cubic perovskite Br₃CaCs (Pm3̄m) / HSE06 hybrid DFT / calculated Eg^dir 5.867 eV
cubic O₃RuSr, pressure: 10 GPa / HSE06 hybrid DFT / net spin moment 0.4 Bohr magnetons per atom; vs measured: O3RuSr (orthorhombic) at ambient pressure: saturation moment per atom = 0.28 μB (low temperature)
As₃Co₄Li₄P (Amm2) / DFT (PBE) / electronic density of states near the Fermi level (within about 0.4 eV) 0.605 states/eV per atom
HCrO2 (Pnma) / r2SCAN+rVV10 / net spin moment 0.8 Bohr magnetons per atom
2H-AlCuO₂, -4.5% strain along [0001], no Poisson relaxation / rigid-ion Morse (force field) / softest optical mode frequency at q = 0 (negative if unstable) -165.4 1/cm
Co₂FePd (P4mm), (110) plane strained biaxially by +3.6% / DFT-LDA / electronic density of states near the Fermi level (within about 0.2 eV) 0.920 states/eV per atom / average Fermi velocity 3.232 10⁵ m/s / spin polarisation in the vicinity of the Fermi level -59.95 % / highest spin moment of any atom 2.717 μ_B
AlGaIn₂N₄ (Cm), (100) in-plane biaxial strain of +1%, no out-of-plane cell relaxation / DFT (PBEsol) / calculated electronic band gap 0.7 eV
ordered W₀.₅Mo₀.₅S₂, nanosheet, +0.75% in-plane biaxial strain / PET-OMAD-S (machine-learned potential) / E_strain 1.724 meV per atom / average in-plane stress σ2D (+ tensile, − compressive) 1.281 N/m
HfN₂W (P3̄m1), (101̄0) plane strained biaxially by -0.5% / DFT (PBE) / electronic density of states near the Fermi level (within about 0.2 eV) 0.210 states/eV per atom / average Fermi velocity 4.257 10⁵ m/s
GeMg₂O₆Si (R3), (0001) plane strained biaxially by +1% / HSE06 hybrid DFT / calculated Eg^dir 6.332 eV
As₂MgRu (R3m) / DFT (PBE) / E_f 0.1 eV per atom
Mg₂O₆SiTi (R3), pressure: 3 GPa / DFT (PBE) (remark: without LO-TO splitting) / maximum zone-center phonon frequency (no LO-TO splitting) 716 1/cm